Compound, Symmetry, System, Method, Remark, Result, measured
Mo3B, I-4m2, -, r2SCAN meta-GGA, -, formation energy -0.26 eV per atom, -
Ni2ZnAs2, "R-3m, No. 166", -, r²SCAN+rVV10, -, magnetic moment 0.00 μB per atom, -
ScW4B, "P4/nmm, No. 129", -, r2SCAN meta-GGA, -, formation energy 0.04 eV per atom, -
Sc2Be6C4O, "R-3m, No. 166", -, r2SCAN meta-GGA, -, magnetic moment 0.00 μB per atom, -
CuScO, P-3, -, r2SCAN meta-GGA, -, magnetic moment 0.00 μB per atom, -
RaTe3, "P-42_1m, No. 113", -, "PBEsol's bands and phonons, by Fröhlich's formula", -, Fröhlich coupling α of the more strongly coupled carrier 1.5, -
CaCrSi, "P4/nmm, No. 129", -, r2SCAN meta-GGA, -, density 3.22 g/cm³; energy above competing phases 55 meV/atom; cohesive energy 3.76 eV/atom; states at Fermi level 0.65 per eV per atom, -
Li2Mn3Si3O10, "C2/c, No. 15", -, HSE06 hybrid DFT, -, volume 11.2 Å³ per atom, -
Th6P5, C2/m, no spin, HSE06 hybrid DFT, -, calculated band gap 0.00 eV, -
MgVBe2, "P2/m, No. 10", -, r2SCAN meta-GGA, -, formation energy 0.06 eV per atom, -
trigonal Te, P3121, -, r²SCAN+rVV10, -, shear modulus 16 GPa; Young's modulus 39 GPa, "shear modulus 16 GPa (trigonal), Young's modulus 41.4 GPa"
Hf3Co4Pd2In3(001) surface, "I4/mmm, No. 139", -, r2SCAN meta-GGA, -, surface energy 1.77 J/m², -
Ta5Ni2C5(110) surface, "I4/mmm, No. 139", spin-restricted, r2SCAN meta-GGA, -, surface energy 1.69 J/m², -
indium antimonide, "R-3m, No. 166", -, r²SCAN+rVV10, -, density 5.61 g/cm³; energy above competing phases 101 meV/atom; cohesive energy 2.82 eV/atom, "InSb (zincblende, F-43m): density 5.8 g/cm³ (300 K), cohesive energy 128 kcal/mol"
Sc8N5, "R-3m, No. 166", -, r2SCAN meta-GGA, -, shear modulus 69.4 GPa; Young's modulus 175 GPa, -
AlMo5O9, "P2/c, No. 13", -, r²SCAN+U, -, largest atomic moment 1.68 μB; magnetisation 0.00 T, -
Na4Mn2Sc3RhO10, "Cm, No. 8", -, r2SCAN meta-GGA, -, bulk modulus 122 GPa, -
CaCuP4O12, "C2/c, No. 15", -, a study of an altermagnet's splitting in HSE06 (with r²SCAN's k-mesh correction), from a coarse k-mesh, mean altermagnetic splitting in HSE06 0.014 eV, -
BaLa2Ga2As4, P-1, -, r2SCAN meta-GGA, -, formation energy -1.24 eV per atom, -
TiV2O6, "I4/mmm, No. 139", -, r²SCAN+U, -, formation energy -2.44 eV per atom, -
Ag12CuAu3Te6S2, "R32, No. 155", -, r²SCAN+rVV10, -, shear modulus 14 GPa; Young's modulus 39 GPa, -
orthorhombic dimanganese boride, -, -, r2SCAN meta-GGA, -, shear modulus 181 GPa; Young's modulus 428 GPa, -
LaGaAl(0001) surface, "P-6m2, No. 187", -, r2SCAN meta-GGA, -, surface energy 1.32 J/m², -
SnP2S7, Aea2, -, r²SCAN+rVV10, -, density 2.66 g/cm³; energy above competing phases 29 meV/atom; cohesive energy 3.52 eV/atom, -
NaMn2P2, "P-3m1, No. 164", -, r2SCAN meta-GGA, -, largest atomic moment 3.57 μB; magnetisation 0.00 T; size of the spin polarisation at Fermi level 0.00 %; lead of parallel spins over the best other order -265 meV per magnetic atom, -
Rh2Pd3Bi4, "C2/m, No. 12", -, r²SCAN+rVV10, -, magnetic moment 0.00 μB per atom, -
PrH3, C2/m, -, HSE06 hybrid DFT, -, bulk modulus in HSE06 80 GPa; shear modulus in HSE06 54 GPa; Young's modulus in HSE06 133 GPa, -
NiHfS3, "P3m1, No. 156", -, r²SCAN+rVV10, -, formation energy -1.26 eV per atom, -
SrPdBi2, P4/nmm, -, "a learned potential, on a structure that the potential relaxed and DFT didn't", -, "volume by a learned potential, on a structure that it relaxed and DFT didn't 27.69 Å³ per atom; formation energy by a learned potential, on a structure that it relaxed and DFT didn't -0.643 eV per atom; energy above rivals by a learned potential, on a structure that it relaxed and DFT didn't 24 meV per atom", -
ZrMoBN, "Cmcm, No. 63", -, r2SCAN meta-GGA, -, shear modulus 192 GPa; Young's modulus 471 GPa, -
ZnGa2HfS6, "P-1, No. 2", -, r²SCAN+rVV10, -, formation energy -1.14 eV per atom, -
Ir2CoAl, "P4/mmm, No. 123", -, r2SCAN meta-GGA, -, calculated band gap 0.00 eV, -